Simulation summary

With WC, we obtain for RbCrS2 (R3m) a theoretical band gap of 1.14 eV.
With r²SCAN+D3(BJ), we obtain for monoclinic CsI2 (C2/m, No. 12) ((100) biaxial strain, ε = -1%) a mean electronic relative permittivity of 4.131 and a long-wavelength refractive index (mean over directions) of 2.032.
Calculations on orthorhombic Na2CdPbS2Se2 (Fmm2, No. 42) with DFT-PBEsol (remark: without LO-TO splitting) yield a top optical phonon of 285 cm-1.
With DFT (r2SCAN), we obtain for cubic Ra2LaMoO6 (Fm-3m, No. 225) a lattice constant a of 8.694 Å, a density of 7.912 g/cm³, a mean distance to the nearest neighbour of 2.232 Å, a shortest distance from O to its first shell of neighbours of 1.968 Å and a longest distance from O to its first shell of neighbours of 1.968 Å.
Calculations on Ti2RuZn (P4/mmm) (+1% uniaxial strain along [001]) with hybrid DFT (HSE06) yield a lowest optical phonon at the zone centre (negative if imaginary) of 156.3 cm⁻¹.
With hybrid DFT (HSE06), we obtain for monoclinic Mg2V2O7 (C2/m, No. 12) ((100) biaxial strain, ε = -1%) a theoretical band gap of 4.09 eV.
With vdW-DF3-opt2, we obtain for Y2ScInN4 (Pmmm) an energy of formation of -1.43 eV/atom.
Calculations on SrRu2GeAs (I4mm) (+3% biaxial strain in the (001) plane, other dimensions held) with DFT (r2SCAN) (remark: without LO-TO splitting) yield a top optical phonon of 254 cm-1.